Computed values

Compound	Space group	System	Functional	Remark	Result
LaTiSnO6	I-4	-	LDA+U	doubtful: the cell and its end members may not have kept one structure	mixing energy relative to LaTi₂O₆ and LaSn₂O₆ in the I-42m structure 4.487 meV/atom
Na3InP2O8	C2/m	neutral He interstitial, 42-atom cell	r2SCAN+D3(BJ)	-	calculated largest gap near EF 4.389 eV; calculated occupied-unoccupied gap 4.389 eV
VSc₂AsO₈	I-4m2, #119	-	revTPSS	-	calculated E_gap 3.2 eV
Ga₃NiY₃Si₂	P31m, #157	neutral missing Y atom, 27-atom supercell, referenced to the pure elements	SOGGA11	doubtful: it includes the strain energy of another functional's geometry	energy of formation 2.6 eV
Li4CuNCl2	Immm	(100) surface, 7.2 Å film	r2SCAN	-	E_surf 0.9 J/m²
CrNa₃SiCO₇	P2₁/m, #11	-	HSE06	-	largest atomic spin magnetic moment 2.373 μ_B
SnSc₂O₂	I4/mmm, #139	-	SG4	-	density of states within about 0.2 eV of the Fermi energy 0.201 states/eV per atom
aluminum orthoniobate (AlNbO₄)	P2₁2₁2, #18	-	GW (G0W0 from r2SCAN)	-	calculated largest gap near EF 3.970 eV; calculated occupied-unoccupied gap 3.970 eV
jimboite (Mn₃B₂O₆)	-	substitutional S on the O site (site 1 of 2), 1 out of 24	r2SCAN	not the ground state	total spin magnetic moment of the cell 60 μ_B; largest atomic spin magnetic moment 4.426 μ_B
PtPdTeSe3	Pc	(010) surface, 18.0 Å film	rev-vdW-DF2	doubtful: it includes the strain energy of another functional's geometry	E_surf 0.8 J/m²
OsMgO₄	-	thin film exposing the (010) face, approximately 13 Å in thickness, {110}-oriented in the parent tetragonal frame, sulfur in place of the outermost oxygen	HISS	doubtful: the k-mesh, or the interpolation on it, may be too coarse	magnetic moment 0.1 μB/atom
ZnAu₄Ba₂Ge₃	P-4m2, #115	-	r2SCAN+SOC	-	formation enthalpy -0.6 eV per atom
Fe₄ZrSi₂	P4₂/mnm, #136	-	LDA	-	calculated E_gap 0.0 eV
RhLa₂CaS₅O	P1, #1	-	SevenNet-0 (machine-learned potential)	-	bulk elastic modulus 59 GPa
SnHfO₄	P-42₁m, #113	neutral antisite Sn on the Hf sublattice, simulation box of 24 atoms	r2SCAN	-	mean radial displacement of the defect's first coordination shell (positive outward) -0.013 Å; largest host-atom relaxation distance 0.022 Å
Ni₃Fe₂Mn	P4/nmm, #129	(100) face, thickness t = 5.2 Å	HSE06	-	calculated E_gap 0.0 eV
Ca₂OCl₂	P-3m1, #164	-	GAM	-	average electron effective mass 0.95 m0
Cs4RbCuSb2	R-3m	-	revM06	doubtful: it includes the strain energy of another functional's geometry	mixing energy relative to Cs₅CuSb₂ and Rb₅CuSb₂ in the R-3m structure 20.69 meV/atom
Cr₄BC	I422, #97	-	r2SCAN	-	calculated E_gap 0.0 eV
PtGaAgO₄	Imma, #74	substitutional Cd on the Ag site, 1 out of 4	SOGGA11	doubtful: the moment doesn't fit the electron count, so bands are partly filled on this k-mesh	total spin magnetic moment of the cell 0.659 μ_B; largest atomic spin magnetic moment 0.170 μ_B
Pd5Se	C2/m	(010) surface, 8.7 Å film	vdW-DF2	-	density of states within about 0.2 eV of the Fermi energy 0.929 states/eV per atom
Ni₄Hf₃Si₂	P31m, #157	neutral missing Hf atom, simulation box of 27 atoms	GAM	-	density of states within about 0.4 eV of the Fermi energy 0.753 states/eV per atom
InBaTeO₆	P312, #149	(11-20) face, thickness t = 5.5 Å	HSE06	-	work function φ 7.7 eV
ordered Hf₀.₇₅Zr₀.₂₅S₀.₅Se₁.₅	Pm, #6	nanosheet, 1 monolayer	PET-MAD-S 1.6+D3(BJ) (machine-learned potential)	-	formation enthalpy -1.6 eV per atom